| Crystal | Symmetry | Functional | 300 K resistivity of 8-nm-wide square nanowires calculated with the r²SCAN functional [micro-ohm cm] |
|---|---|---|---|
| tetragonal GeP | I4mm, No. 107 | DFT-r2SCAN | 15.1 |
| Sc₂PtAuSb₂ | P4̄m2, No. 115 | DFT-r2SCAN | 138.5 |
| LiCu₂Si | Fm3̄m, No. 225 | DFT-r2SCAN | 16.0 |
| SrMg₄Ga | Cmcm, No. 63 | DFT-r2SCAN | 22.0 |
| Ti₄N₅ | I4/m, No. 87 | DFT-r2SCAN | 79.6 |
| GaAl | I4/mmm, No. 139 | DFT-r2SCAN | 10.7 |
| YCdSn | I4/mmm, No. 139 | DFT-r2SCAN | 36.2 |
| MgNi2B2 | I4/mmm | DFT-r2SCAN | 21.5 |
| Y2CCl | R-3m | DFT-r2SCAN | 40.8 |
| Mg2PdPt4Zn3 | Pmmm | DFT-r2SCAN | 12.2 |
| Li₂YCu₂As₂ | R3̄m, No. 166 | DFT-r2SCAN | 75.7 |
| delta′-Ti₂N | I4₁/amd, No. 141 | DFT-r2SCAN | 50.7 |